Formula  Symmetry  System  Method  Result
GaTaO4 (gallium tantalate)  Pbcn  (010) slab, 5.8 Å film  HISS  calculated minimum direct band gap 6.399 eV
Cd5S2Se2Te  Cm  Sb-on-Te substitution, 1 in 4  r2SCAN meta-GGA  unit-cell parameter a 22.56 Å; unit cell dimension b 4.239 Å; c-axis length 6.184 Å; average distance from the dopant site to its 4 nearest neighbors 2.765 Å; atomic volume change ΔΩ/Ω_0 -0.246 %